Computed values

At the r2SCAN+rVV10 level, La-doped wurtzite Al0.67Sc0.33N with La on 8.33% of cation sites ((0001) film at -1% biaxial strain, one quasi-random Al28Sc16La4N48 cell) shows a mean Z*⊥(Al), perpendicular to c of 2.67 e, a Z*33(Al), mean, with axis 3 along c of 2.73 e, a mean Z*⊥(Sc), perpendicular to c of 3.07 e, a Z*33(Sc), mean, with axis 3 along c of 3.30 e, a mean Z*⊥(La), perpendicular to c of 3.85 e and a Z*33(La), mean, with axis 3 along c of 3.80 e.